Calculated properties

We ran PBEsol ΔSCF on HSE06 geometries on a Si atom (bonded to 2 Si at 2.37 to 2.50 Å and 1 Ge at 2.42 Å; 2.0 Å from the defect's centre; 2.1 Å into the Si0.5Ge0.5 from the interface) at a Ge vacancy (charge -1; spin moment 1 μB; 3.5 Å into the Si0.5Ge0.5 from the interface) in a stack of fully strained Si0.5Ge0.5 epilayer on (001)-oriented silicon (remark: atoms' shifts narrowly missed their lab check; one small model of the interface; includes a move of the unpaired electrons, which photoemission may not show; the frozen core made Si's shifts 12% too large in test molecules) and found that its final-state relaxation contribution to the Si 2p BE shift vs. the same atom with no defect is -0.36 eV.